## tetragonal Ni4LaSb2 in P42/mnm
DFT (r2SCAN) results
remark: metallic, and in good metals electrons carry most of the heat
Pugh ratio (K/G): 2.58
compressional wave velocity: 4.60 km/s
transverse elastic wave velocity vt: 2.32 km/s
mean acoustic wave velocity: 2.61 km/s
Debye temperature (ΘD): 301 K
theoretical minimum κL: 0.77 W/mK